First-principles data

Within r²SCAN, an O atom (neighbours Zn at 1.99 Å (which has 5 O), In at 2.06 Å (5 O), In at 2.19 Å (6 O); 2.74 Å from the defect) at interstitial H (charge -1; as H on metal; nearest metals Ga at 1.6 Å, In at 2.2 Å, Zn at 3.2 Å, Zn at 3.3 Å and Zn at 3.3 Å) in amorphous In-Ga-Zn-O (In:Ga:Zn = 3:1:2) (remark: such values missed their lab check; a learned potential made the glass; usually not the lowest form at this charge) is found to have a C_Q (e²qQ/h) of ¹⁷O of 4.76 MHz and an asymmetry η_Q of the quadrupole coupling tensor of 0.39.
Within r2SCAN with HSE06 band edges, In on Cu's site in Cu2O (Pn-3m) is found to have a ZPL energy for electron capture by the +1 charge state of 1.28 eV, a relaxation energy E_rel (electron capture, initial charge +1) of 0.15 eV, a ⟨ħω⟩ (e⁻ capture, initial q = +1) of 35 meV, a classical CC-diagram barrier to nonradiative electron trapping by a defect of charge +1 of 2.16 eV and a free-to-bound emission linewidth at 300 K (electron capture in charge state +1) of 0.22 eV.
the gas-phase reaction MnCp(vtms)(CO)2 → MnCp(vtms)(CO) + CO (vtms: vinyltrimethylsilane) was studied in a collision-limit estimate on PBE0-D3(BJ) (remark: not checked against measurements; the functionals disagree widely), where its upper-limit estimate of log10(k_∞ / s⁻¹) at T = 200 °C equals 4.3, its upper-limit estimate of log10(k_∞ / s⁻¹) at T = 300 °C equals 6.9 and its upper-limit estimate of log10(k_∞ / s⁻¹) at T = 400 °C equals 8.6.
Within ωB97M-V/C-PCM//B3LYP-D4, Ge–H bond oxidation in GeH(GeH3)F-H (germanium cluster model) by aqueous H2O2 (3 further explicit waters, etchant at 1 mol/L, an alternative to the lowest path found, one-step oxidation) (remark: this method missed its lab check; probably too high, as this functional overestimates saddles with a long O-O bond; ωB97M-V's barriers for Ge and SiGe are far above those from measured etch rates) is found to have a largest free energy barrier at 25 °C measured from the reactants or any preceding minimum of 172.1 kJ/mol.
11 atomic layers of N-terminated rocksalt TiN(111) between CsCl-type RuAl(110) leads (listed from the bottom up, matched at 6:10:6 surface cells, strained by up to 1.6%, each crystal's close-packed rows turned from the last one's by 19° then 19°) was studied in r²SCAN (remark: an idealized interface), where its vertical distance between the facing atomic planes of TiN and the RuAl above it equals 1.66 Å, its minimum N–Al separation across the TiN/upper RuAl interface equals 1.90 Å, its minimum N–Ru separation across the TiN/upper RuAl interface equals 1.92 Å, its minimum Ti–Al separation across the TiN/upper RuAl interface equals 2.89 Å and its minimum Ti–Ru separation across the TiN/upper RuAl interface equals 2.65 Å.
Within r2SCAN+rVV10, SiMe3F adsorbed on bare Mo(110) (coverage 0.89 per nm², intact) (remark: at best metastable, as a reacted form is lower in r2SCAN+rVV10) is found to have a net charge of the adsorbed species by Bader partitioning of -0.07 e and a ΔWF on adsorption of -1.01 eV.
Within HSE06, oxygen vacancy near the a-Al2O3/a-InGa3Zn2O8 interface (1.2 Å into the amorphous Al2O3 from interface 1, total charge +1, reaction: H in the O vacancy → the vacancy + H on a nearby anion) (remark: one path at one site in one model; not checked against measurements) is found to have a forward activation energy of 1.36 eV, a reverse energy barrier of 1.16 eV and an E_FS − E_IS of 0.21 eV.
Within PBE0-D3(BJ)//ωB97X-D3(BJ), the process SeF4(g) + e⁻ → SeF3(g) + F⁺(g) + 2e⁻ (remark: not checked against measurements) is found to have a thermochemical threshold E_th(0 K) of 21.18 eV.
Within RPBE on rescaled r2SCAN geometries, an oxygen interstitial (O_i) in intermetallic CuAl2 (No. 140) (under 1 bar of O2, if no compound forms) (remark: not checked against measurements; beyond the dilute limit, so only a formal value) is found to have a log₁₀ c_eq (dissolved O atoms per host atom, T = 100 °C) of 38.7, a log₁₀ c_eq (dissolved O atoms per host atom, T = 400 °C) of 19.2 and a log₁₀ c_eq (dissolved O atoms per host atom, T = 800 °C) of 10.2.
Within DD-r2SCAN, substitutional tungsten on the zirconium site (W_Zr) in monoclinic ZrO2 (No. 14) (net spin 1 μB at charge +1 and 2 μB at charge 0) (remark: from an extrapolated curve; such barriers missed their lab check, and real ones can be far lower) is found to have a classical e⁻ capture barrier (CCD curve crossing, q_initial = +1) of 0.39 eV.
Randomly placed Al atoms on Au sites in AuAl (P21/m) (6.0 per 100 lattice sites, or 12% of the Au sites) was studied in GGA-PBEsol (remark: the perfect host distorts too; a cell changed shape, which a film might not allow), where its typical d_NN(Au–Au) equals 2.89 Å, its typical shortest Au–Al distance for each Au atom equals 2.57 Å and its typical d_NN(Al–Al) equals 2.83 Å.
Within CCSD(T)//ωB97X-D3(BJ), gaseous NbO(OH) (name: hydroxooxoniobium) (remark: not checked against measurements) is found to have a first vertical ionization energy of 7.37 eV, an adiabatic ionization energy of 7.26 eV and a VEA of 1.03 eV.
A C atom (in C3H9Si; bonded to 3 H and Si; one of 3 alike) of reacted SiMe3Cl (split into C3H9Si (on O) and Cl (on Ti)) on bare (101) surface of anatase TiO2 (coverage 0.86 per nm²) was studied in HSE06 ΔSCF on r2SCAN+rVV10 geometries (remark: not checked against measurements; other products may be lower), where its C 1s CLS (ref.: C bonded to 3 H and 1 Si in gas-phase TMSCl) equals -0.80 eV.
The reaction O-H* + Ru(EtCp)2 → O-Ru(EtCp)* + EtCpH (Ru(EtCp)2 = bis(ethylcyclopentadienyl)ruthenium) at a full inhibitor layer of HCOOH (bound by HCOOH + OH* → CHO2* + H2O; 4.1 per nm²), less one molecule per cell, on amorphous SiO2 with 4.1 OH per nm² (1.45 nm² cell, gas at 10 Pa) was studied in transition-state theory on HSE06-D3(BJ)//r2SCAN+rVV10 (remark: not checked against measurements; from a constrained structure, not a true saddle; one patch of a glass that a learned potential made; the slab has a lower form; with estimated vibrations), where its Arrhenius activation energy at 250 °C, relative to the adsorbed state equals 3.19 eV, its log10 of the first-order rate constant for reaction of the adsorbed species, in s⁻¹, at 250 °C equals -19.6, its log10(k_−1/s⁻¹) for the reverse step at 250 °C equals 7.2 and its log10 of the reactive uptake coefficient at 250 °C equals -30.3.
Within rev-vdW-DF2, Ni(tmeda)Cl2 adsorbed on Si-terminated NiSi2(111) (tmeda: tetramethylethylenediamine) (remark: this method missed its lab check on binding energies; some starts fell apart, so it may be short-lived) is found to have a Gibbs free energy change on adsorption (harmonic) at 200 °C and 10 Pa of -0.30 eV, a Gibbs free energy change on adsorption (harmonic) at 300 °C and 10 Pa of -0.04 eV and a Gibbs free energy change on adsorption (harmonic) at 400 °C and 10 Pa of 0.22 eV.
Ru(PF3)2_ads on ruthenium (0001) was studied in rev-vdW-DF2, where its net charge of the adsorbed species by Bader analysis equals -0.15 e, its work function change upon adsorption at one adsorbate per 1.02 nm² equals 0.07 eV and its highest unscaled harmonic adsorbate frequency ω_max equals 819 cm-1.
Within HISS, an N dangling bond (backed by two Si) with Se in place of the N near the interface of Si4O5N2 on Si(001) (4.5 Å into the amorphous Si4O5N2 from interface 2) (remark: one site in one model; shallow levels aren't counted) is found to have a stable charge q for E_V ≤ E_F ≤ E_C of Si of 0.00 e.
Within transition-state theory on optB88-vdW//r2SCAN+rVV10, the reaction imidazole → C3H3N2* + H* (by C-H scission, on the surface's metal atoms) on bare TiN(100) (1.16 nm² cell, gas at 10 Pa) (remark: r2SCAN+rVV10 missed its lab check on sticking probabilities; its electronic state is in doubt) is found to have an Arrhenius activation energy at 250 °C, relative to the adsorbed state of 0.97 eV, a log10 of the first-order rate constant for reaction of the adsorbed species, in s⁻¹, at 250 °C of 3.2, a log10(k_−1/s⁻¹) for the reverse step at 250 °C of 5.4 and a log10 of the reactive uptake coefficient at 250 °C of -3.9.
Within r²SCAN, the complex of an interstitial H atom and a substitutional P_Cu defect in Cu (No. 225) (108-site supercell) is found to have a H–P distance in the lowest-energy configuration found of 3.16 Å.
Within LAK on r2SCAN geometries, an O atom (bonded to 1 Ga and 2 Zn; 3.47 Å from the defect) at an O vacancy holding two H (charge +2; as one H on metal and a hydroxyl; the missing O was bonded to 1 Ga and 3 Zn; nearest metals Zn at 1.8 Å, Zn at 1.9 Å, Zn at 2.7 Å, Ga at 3.1 Å and In at 3.4 Å) in amorphous InGaZnO4 (remark: such values missed their lab check; a learned potential made the glass) is found to have a C_Q (e²qQ/h) of ¹⁷O of -3.00 MHz.
A Zn atom (bonded to 4 O; to 5 O without the defect; 3.03 Å from the defect) at an O vacancy (charge +2; the missing O was bonded to 1 In and 3 Zn; nearest metals Zn at 2.2 Å, In at 2.4 Å, Zn at 2.8 Å, Ga at 3.0 Å and Zn at 3.0 Å) in amorphous In-Ga-Zn-O (In:Ga:Zn = 1:3:6) was studied in r²SCAN (remark: such values missed their lab check; a learned potential made the glass), where its ⁶⁷Zn quadrupolar coupling constant C_Q equals 28.1 MHz and its asymmetry η_Q of the quadrupole coupling tensor equals 0.15.
Within r2SCAN+rVV10, the band of the antisymmetric N-H stretch of weakly hydrogen-bonded NH2 bonded to Hf and Si (one mode per cell) at the reacting site before the step N-HfCl3* + NH3 → N-HfCl2(NH2)* + HCl (earlier: HfCl4 binds at N-H and loses Cl as HCl) on β-phase Si3N4 (0001) surface with areal densities of 6.0 NH2/nm² and 6.0 NH/nm² (1.5 nm² cell) (remark: such values missed their lab check in r2SCAN+rVV10) is found to have a harmonic frequency ω of 3559 cm-1 and a harmonic vibrational frequency upon H-to-D isotopic substitution of 2623 cm-1.
the reaction Ir(MeCp)* → Ir* + (MeCp)* on Ir(211) was studied in harmonic transition-state theory on RPBE//rev-vdW-DF2 (remark: DFT didn't follow the whole path; the saddle is mainly another motion than the bond's breaking), where its log10(k_f/s⁻¹) at 200 °C equals -2.5, its log10(k_f/s⁻¹) at 300 °C equals 0.2, its log10(k_f/s⁻¹) at 400 °C equals 2.2 and its log₁₀(k_−1/s⁻¹), reverse step, per site with θ = 1 for each reacting adsorbate, T = 300 °C equals 2.6.
the gas-phase reaction Ti(NHtBu)(NMe2)3 → Ti(NH2)(NMe2)3 + Me2C=CH2 was studied in transition-state theory on ωB97M(2)//PBE0-D3(BJ) (remark: not checked against measurements), where its log10 of the first-order rate coefficient at the high-pressure limit, in s⁻¹, at 200 °C equals -18.7, its log10 of the first-order rate coefficient at the high-pressure limit, in s⁻¹, at 300 °C equals -13.1 and its log10 of the first-order rate coefficient at the high-pressure limit, in s⁻¹, at 400 °C equals -9.2.